Computed values

Compound	Symmetry	System	Method	Largest spin moment on one atom [μB]
Ti2V2GaS8	Imm2	(110) surface, 4.8 Å film	HISS	2.114